Computed values

AM05 predicts that NaO (P63/mmc) has a static dielectric constant ε$_0$ of 7.4.
DD-RSH-CAM gives chalcopyrite silver indium ditelluride (+1.5% uniaxial strain along [110]) a calculated band gap of 1.07 eV. In experiments on unstrained AgInTe2 (I-42d), the band gap is 1.0 eV (bulk).
DD-PBE0 predicts that boron(III) bromide (P6$_3$/m, No. 176) (at 1 GPa) has a calculated band gap of 6.33 eV.
LDA predicts that AgAuBaMg (R3m, No. 160) has a volume of 25.7 Å3/atom.